Calculations on Ag2CuSbS4 (I-42m) with PET-OMat-S (machine-learned potential) (remark: without LO-TO splitting) yield a maximum zone-center phonon frequency (no LO-TO splitting) of 299 cm-1.
With HSE06, we obtain for the Ba-Cu-Zn compound BaCuZn3 (I4mm) a V/N of 22 Å³/atom.
With HSE12s, we obtain for WAs2 (P63/mmc) a calculated band-gap energy of 0.0 eV.
Calculations on indium phosphide (-1.5% biaxial strain in the (110) plane) with TM yield a strain energy of 4.831 meV per atom and an average in-plane stress (tensile positive) of -1.994 GPa.